According to DFT (r2SCAN), CsCl-type ScCu (remark: not checked against measurements) has a closed hole pockets, proportion of FS area of 53 % and a S_e,closed/S_FS (area ratio, closed electron pockets to total Fermi surface) of 46 %.
At the DFT (r2SCAN) level, B2 RhAl (Pm-3m) (remark: not checked against measurements) shows a closed hole pockets, proportion of FS area of 45 % and a S_e,closed/S_FS (area ratio, closed electron pockets to total Fermi surface) of 55 %.
According to DFT (r2SCAN), V3B4 (Immm, No. 71) (remark: not checked against measurements) has an open-sheet share of the Fermi surface area of 80 % and a S_e,closed/S_FS (area ratio, closed electron pockets to total Fermi surface) of 20 %.
According to DFT (r2SCAN), CaNi2Si2 (I4/mmm, No. 139) (remark: not checked against measurements) has an open-sheet share of the Fermi surface area of 93 % and a closed hole pockets, proportion of FS area of 7 %.
At the DFT (r2SCAN) level, AuCd-type MoPt (remark: not checked against measurements) shows an open-sheet share of the Fermi surface area of 77 %, a closed hole pockets, proportion of FS area of 15 % and a S_e,closed/S_FS (area ratio, closed electron pockets to total Fermi surface) of 7 %.
At the DFT (r2SCAN) level, Au2TiAl (Fm-3m, No. 225) (remark: not checked against measurements; the lattice has imaginary phonons at 295 K in one or more functionals) shows an open-sheet share of the Fermi surface area of 100 %.
According to DFT (r2SCAN), fcc Ca (Fm-3m) (remark: not checked against measurements) has an open-sheet share of the Fermi surface area of 49 % and a S_e,closed/S_FS (area ratio, closed electron pockets to total Fermi surface) of 51 %.
At the DFT (r2SCAN) level, phi-AgIn2 (remark: not checked against measurements) shows an open-sheet share of the Fermi surface area of 88 %, a S_e,closed/S_FS (area ratio, closed electron pockets to total Fermi surface) of 6 % and a closed hole pockets, proportion of FS area of 4 %.
At the DFT (r2SCAN) level, Ti2AlC MAX phase (P63/mmc, No. 194) (remark: not checked against measurements) shows an open-sheet share of the Fermi surface area of 86 % and a S_e,closed/S_FS (area ratio, closed electron pockets to total Fermi surface) of 14 %.
At the DFT (r2SCAN) level, Li2PdGa (F-43m, No. 216) (remark: not checked against measurements) shows an open-sheet share of the Fermi surface area of 79 % and a closed hole pockets, proportion of FS area of 21 %.
At the DFT (r2SCAN) level, B2 PdBe (remark: not checked against measurements; the lattice has imaginary phonons at 295 K in one or more functionals) shows an open-sheet share of the Fermi surface area of 67 % and a closed hole pockets, proportion of FS area of 33 %.
According to DFT (r2SCAN), Heusler Cu2TiAl (remark: not checked against measurements) has an open-sheet share of the Fermi surface area of 100 %.
According to DFT (r2SCAN), Ti2Rh (I4/mmm, No. 139) (remark: not checked against measurements) has an open-sheet share of the Fermi surface area of 100 %.
At the DFT (r2SCAN) level, 4H-elemental silver (P63/mmc, No. 194) (remark: not checked against measurements) shows an open-sheet share of the Fermi surface area of 100 %.
According to DFT (r2SCAN), ZrCo2Si2 (I4/mmm, No. 139) (remark: not checked against measurements) has a S_e,closed/S_FS (area ratio, closed electron pockets to total Fermi surface) of 51 % and a closed hole pockets, proportion of FS area of 49 %.
At the DFT (r2SCAN) level, Cu3Al (Pmmn, No. 59) (a < b setting) (remark: not checked against measurements) shows an open-sheet share of the Fermi surface area of 92 % and a closed hole pockets, proportion of FS area of 8 %.